| Formula | Space group | Case | Theory | Result | experimental value |
|---|---|---|---|---|---|
| chalcopyrite copper indium disulfide | - | - | DD-r2SCANH with spin-orbit coupling | calculated VBM–CBM gap 1.05 eV | band gap = 1.56 eV |
| A-type scandium(III) oxide | - | - | r2SCAN | E_form -3.73 eV atom⁻¹ | Sc2O3 (Ia-3): formation enthalpy = -3.9523 eV/atom (298 K) |
| B2AsP | No. 115 | - | r2SCAN | net magnetization 0.00 μ_B/atom | - |
| PdHgAs | No. 139 | - | PBEsol | modulus of rigidity 22 GPa; tensile modulus 62 GPa | - |
| K2Na2BeP2 | No. 12 | temperature: 300 | r2SCAN | r2SCAN Boltzmann-transport lattice thermal conductivity κ_l along the best-conducting direction at room temperature 2.22 W/(m K); Tr(κ_L)/3 of the isotopically pure material at room temperature (BTE, r2SCAN functional) 1.90 W/(m K); four-phonon scattering fraction for heat-carrying modes at room temperature from the Boltzmann transport equation with r2SCAN 10.0 %; phonon mean free path at 50% cumulative lattice thermal conductivity at room temperature (BTE, r2SCAN) 18.8 nm; r2SCAN phonon thermal conductivity in the a direction at room temperature from Boltzmann transport theory 1.59 W/(m K); lattice thermal conductivity along the b axis at room temperature (BTE, r2SCAN) 2.22 W/(m K) | - |
| In2GeS(320) slab | No. 33 | - | r2SCAN | surface formation energy 0.52 J m⁻² | - |
| Cs4Hg3ZnIn2Al2Te12 | C2 | - | HSE06 | calculated minimum direct energy gap 1.61 eV | - |
| MnRhZr2Te2 | No. 115 | - | HSE06, on the structure from r2SCAN+rVV10, of the electrons alone, at long wavelengths | Δn (HSE06) 0.042; n_HSE06 4.219 | - |
| Pd2Cu5Be5 | P-3m1 | - | r2SCAN | calculated VBM–CBM gap 0.00 eV | - |
| Tc3GaAl2Si3 | No. 59 | - | HSEsol | calculated VBM–CBM gap 1.31 eV | - |
| Os4Ga12Al | C2/m | - | r2SCAN | net magnetization 0.00 μ_B/atom | - |
| BaMgSn2O6 | No. 12 | temperature: 300, mass of: Sn, mass: 195.0 | Boltzmann equation in the hybrid HSE06, with Sn's mass set to 195 | off-diagonal share of the phonon thermal conductivity at room temperature in an HSE06 BTE calculation with the mass of one atomic species changed 3.90 %; four-phonon scattering fraction for heat-carrying phonons at room temperature (BTE, HSE06, one element's mass changed) 6.5 %; phonon mean free path at 50% cumulative lattice thermal conductivity at room temperature (BTE, HSE06, one element's mass changed) 22.6 nm; a-axis lattice thermal conductivity at room temperature (BTE, HSE06, atomic mass of one element modified) 5.67 W/(m K); κ_L along b at room temperature (BTE, HSE06, one element's mass modified) 5.52 W/(m K); lattice thermal conductivity along the c axis at room temperature (BTE, HSE06) with the atomic mass of one element altered 3.53 W/(m K) | - |